HSE06 on r2SCAN geometries run on a-In–Ga–Zn–O with cation ratio In:Ga:Zn = 10:1:1, O atom (bonded to 3 In; 3.99 Å from the defect) at interstitial H (charge +1; as a hydroxyl; nearest metals In at 2.5 Å, In at 2.6 Å, In at 2.6 Å, In at 2.8 Å and In at 3.1 Å) (remark: such values missed their lab check; a learned potential made the glass; includes a lasting rearrangement of the glass) finished: ¹⁷O C_Q = 3.29 MHz
HSE06 on r2SCAN geometries run on amorphous-phase In2O3, O atom (bonded to 4 In; 3.92 Å from the defect) at interstitial H (charge -1; as a hydroxyl; nearest metals In at 2.5 Å, In at 2.6 Å, In at 2.6 Å, In at 2.7 Å and In at 3.0 Å) (remark: such values missed their lab check; a learned potential made the glass; it may ionize in a larger cell; metals trap two of the electrons, and in HSE06 such forms are almost never as stable as charge +1; includes a lasting rearrangement of the glass) finished: ¹⁷O C_Q = 1.90 MHz
LAK on r2SCAN geometries run on amorphous In-Zn oxide (In:Zn = 5:1), O atom (bonded to 3 In and 1 Zn; 3.66 Å from the defect) at interstitial H (charge +1; as a hydroxyl; nearest metals In at 2.6 Å, In at 2.6 Å, In at 2.6 Å, In at 2.8 Å and In at 3.4 Å) (remark: such values missed their lab check; a learned potential made the glass) finished: ¹⁷O C_Q = 2.49 MHz
r2SCAN with semicore states run on amorphous-phase Ga2O3, O atom (bonded to 3 Ga at 1.88 to 1.95 Å), melt-quench model no. 6, without defects (remark: such values missed their lab check; a learned potential made the glass) finished: ¹⁷O C_Q = 5.64 MHz